First-principles data

[ωB97X-D3(BJ)] the transition state of the gas-phase ligand exchange Ru(CH3)Cp(CO)2 + GeH4 → RuHCp(CO)2 + GeH3CH3, singlet path, step 2 of 2: Ge-C distance (bond that the reaction forms) = 2.29 Å, Ge-C Mayer bond order (bond that the reaction forms) = 0.48